DFT results

Q: What does r2SCAN-D4//ωB97X-D3(BJ) give for the gas-phase electron-impact dissociative ionization ReH + e⁻ → Re⁺ + H + 2e⁻ (remark: not checked against measurements)?
A: The thermodynamic threshold energy at 0 K is 9.68 eV.

Q: What does r2SCAN-D4//ωB97X-D3(BJ) give for the gas-phase ion-pair formation e⁻ + InMeBr2 → InMeBr⁺ + Br⁻ + e⁻ (remark: not checked against measurements)?
A: The thermodynamic threshold energy at 0 K is 6.99 eV.

Q: What does ωB97M-V//ωB97X-D3(BJ) give for the gas-phase dissociative ionization e⁻ + NHEt → NEt⁺ (rearranged) + H + 2 e⁻ (parent molecule: ethylaminyl radical) (remark: not checked against measurements)?
A: The thermodynamic threshold energy at 0 K is 10.51 eV.

Task: estimate the r2SCAN-D4//ωB97X-D3(BJ) result for the gas-phase dissociative ionization e⁻ + tfac → CH3C(O)CHCCF3 + O⁺ + 2 e⁻ (parent molecule: the neutral radical of the trifluoroacetylacetonato ligand) (remark: not checked against measurements).
Answer: thermodynamic threshold energy at 0 K 19.18 eV

Q: What does B2GP-PLYP-D3(BJ)//ωB97X-D3(BJ) give for the gas-phase dissociative ionization e⁻ + Ga(NEt2) → Ga⁺ + NEt2 + 2 e⁻ (remark: not checked against measurements)?
A: The thermodynamic threshold energy at 0 K is 9.14 eV.

Q: What does B2GP-PLYP-D3(BJ)//ωB97X-D3(BJ) give for dissociative electron attachment to gas-phase PF$_2$Br yielding F⁻ and PFBr (remark: not checked against measurements)?
A: The thermodynamic threshold energy at 0 K is 1.80 eV.

Task: estimate the CCSD(T)//ωB97X-D3(BJ) result for the gas-phase dissociative electron attachment e⁻ + ZrMeCl3 → ZrCl3⁻ + CH3 (remark: not checked against measurements; a ground state's spin is unsure).
Answer: thermodynamic threshold energy at 0 K 1.54 eV

Task: estimate the r2SCAN-D4//ωB97X-D3(BJ) result for the dipolar dissociation (DD) channel e⁻ + CH$_3$CHF$_2$ → H⁻ + [CH$_3$CF$_2$]⁺ + e⁻ (gas phase) (parent molecule: 1,1-difluoroethane) (remark: not checked against measurements).
Answer: thermodynamic threshold energy at 0 K 11.13 eV

Task: estimate the PBE0-D3(BJ)//ωB97X-D3(BJ) result for the gas-phase dissociative electron attachment e⁻ + AlMe2(nBu) → AlMe(nBu)⁻ + CH3 (remark: not checked against measurements).
Answer: thermodynamic threshold energy at 0 K 2.56 eV

Task: estimate the CCSD(T)//ωB97X-D3(BJ) result for gas-phase AsH$_3$⁺ formation via e⁻ + GeH$_2$(AsH$_3$) → GeH$_2$ + AsH$_3$⁺ + 2e⁻ (remark: not checked against measurements).
Answer: thermodynamic threshold energy at 0 K 10.33 eV

Q: What does PBE0-D3(BJ)//ωB97X-D3(BJ) give for the gas-phase dissociative ionization e⁻ + RuF3(NH2) → RuF2(NH2) + F⁺ + 2 e⁻ (remark: not checked against measurements; a ground state's spin is unsure)?
A: The thermodynamic threshold energy at 0 K is 21.01 eV.

Q: What does ωB97M-V//ωB97X-D3(BJ) give for dissociative electron attachment to gas-phase Hf(O)H yielding H⁻ and HfO (remark: not checked against measurements)?
A: The thermodynamic threshold energy at 0 K is 1.40 eV.

Q: What does ωB97M-V//ωB97X-D3(BJ) give for the gas-phase dissociative ionization e⁻ + AlMe2(OtBu) → AlMe2 + OtBu⁺ (rearranged) + 2 e⁻ (remark: not checked against measurements)?
A: The thermodynamic threshold energy at 0 K is 10.98 eV.

Task: estimate the B2GP-PLYP-D3(BJ)//ωB97X-D3(BJ) result for the gas-phase EI fragmentation ZnHI + e⁻ → [ZnI]⁺ + H + 2e⁻ (remark: not checked against measurements).
Answer: thermodynamic threshold energy at 0 K 11.40 eV

Q: What does ωB97M-V//ωB97X-D3(BJ) give for the ionizing collision of an electron with a free WO(OH) molecule producing W(OH) + O⁺ + 2e (remark: not checked against measurements; a ground state's spin is unsure)?
A: The thermodynamic threshold energy at 0 K is 21.21 eV.

Task: estimate the ωB97M-V//ωB97X-D3(BJ) result for the gas-phase dissociative ionization e⁻ + HfF4(SMe2) → HfF3(SMe2) + F⁺ + 2 e⁻ (remark: not checked against measurements).
Answer: thermodynamic threshold energy at 0 K 24.47 eV

Task: estimate the PBE0-D3(BJ)//ωB97X-D3(BJ) result for the gas-phase dissociative ionization e⁻ + nBu → 1-C4H8⁺ + H + 2 e⁻ (parent molecule: butyl radical) (remark: not checked against measurements).
Answer: thermodynamic threshold energy at 0 K 10.71 eV

Q: What does CCSD(T)//ωB97X-D3(BJ) give for the gas-phase dissociative ionization e⁻ + SiMe(NH2) → Si(NH2)⁺ + CH3 + 2 e⁻ (remark: not checked against measurements)?
A: The thermodynamic threshold energy at 0 K is 9.92 eV.

Q: What does ωB97M-V//ωB97X-D3(BJ) give for Br atom elimination from BClBr$_2$ upon gas-phase electron capture to leave the BClBr⁻ anion (remark: not checked against measurements)?
A: The thermodynamic threshold energy at 0 K is 2.69 eV.

Task: estimate the PBE0-D3(BJ)//ωB97X-D3(BJ) result for the gas-phase dissociative electron attachment e⁻ + Mo(O)EtCl → MoOCl⁻ + C2H5 (remark: not checked against measurements; a ground state's spin is unsure).
Answer: thermodynamic threshold energy at 0 K 1.20 eV

Task: estimate the ωB97M-V//ωB97X-D3(BJ) result for the gas-phase dissociative electron attachment e⁻ + Hf(OMe)2 → Hf(OMe) + OCH3⁻ (remark: not checked against measurements).
Answer: thermodynamic threshold energy at 0 K 3.66 eV

Task: estimate the ωB97M-V//ωB97X-D3(BJ) result for the dipolar dissociation (DD) channel e⁻ + RuHCl → H⁻ + [RuCl]⁺ + e⁻ (gas phase) (remark: not checked against measurements; a ground state's spin is unsure).
Answer: thermodynamic threshold energy at 0 K 9.79 eV

Q: What does r2SCAN-D4//ωB97X-D3(BJ) give for the gas-phase dissociative ionization e⁻ + Ti(OiPr)2 → Ti(OiPr)⁺ + OiPr + 2 e⁻ (remark: not checked against measurements)?
A: The thermodynamic threshold energy at 0 K is 10.79 eV.

Task: estimate the ωB97M-V//ωB97X-D3(BJ) result for the gas-phase ion-pair formation e⁻ + SnOI → SnI⁺ + O⁻ + e⁻ (remark: not checked against measurements).
Answer: thermodynamic threshold energy at 0 K 8.89 eV

Task: estimate the r2SCAN-D4//ωB97X-D3(BJ) result for F atom elimination from SO$_2$F$_2$ upon gas-phase electron capture to leave the SO$_2$F⁻ anion (remark: not checked against measurements).
Answer: thermodynamic threshold energy at 0 K 0.78 eV

Task: estimate the r2SCAN-D4//ωB97X-D3(BJ) result for the gas-phase dissociative ionization e⁻ + butyrolactone → C4H5O2⁺ (SMILES O=C1[CH]CCO1) (rearranged) + H + 2 e⁻ (parent molecule: γ-butyrolactone).
Answer: thermodynamic threshold energy at 0 K 12.24 eV

Task: estimate the r2SCAN-D4//ωB97X-D3(BJ) result for the dipolar dissociation (DD) channel e⁻ + RhO(OH) → O⁻ + [Rh(OH)]⁺ + e⁻ (gas phase) (remark: not checked against measurements; a ground state's spin is unsure).
Answer: thermodynamic threshold energy at 0 K 11.37 eV

Task: estimate the r2SCAN-D4//ωB97X-D3(BJ) result for the gas-phase dissociative ionization e⁻ + ZrCpCl2 → ZrCl2 + Cp⁺ + 2 e⁻ (remark: not checked against measurements).
Answer: thermodynamic threshold energy at 0 K 12.77 eV

Q: What does CCSD(T)//ωB97X-D3(BJ) give for the gas-phase dissociative ionization e⁻ + SiMe3(O2CH) → SiMe3 + O2CH⁺ (rearranged) + 2 e⁻ (remark: not checked against measurements)?
A: The thermodynamic threshold energy at 0 K is 12.94 eV.

Task: estimate the r2SCAN-D4//ωB97X-D3(BJ) result for the gas-phase dissociative electron attachment e⁻ + c-C4H2F6 → C4HF6⁻ (SMILES FC1(F)[CH]C(F)(F)C1(F)F) + H (parent molecule: 1,1,2,2,3,3-hexafluorocyclobutane) (remark: not checked against measurements).
Answer: thermodynamic threshold energy at 0 K 1.21 eV

Task: estimate the r2SCAN-D4//ωB97X-D3(BJ) result for the gas-phase dissociative ionization e⁻ + Ir(OMe) → Ir⁺ + OCH3 + 2 e⁻ (remark: not checked against measurements; a ground state's spin is unsure).
Answer: thermodynamic threshold energy at 0 K 11.81 eV

Task: estimate the r2SCAN-D4//ωB97X-D3(BJ) result for the gas-phase dissociative ionization e⁻ + SiF2Br2 → SiFBr2 + F⁺ + 2 e⁻ (remark: not checked against measurements).
Answer: thermodynamic threshold energy at 0 K 23.97 eV